Computed values

Task: estimate the PET-OMAD-S (machine-learned potential) result for 6H-SiC.
Answer: ΔE relative to R3m -0.33 meV per atom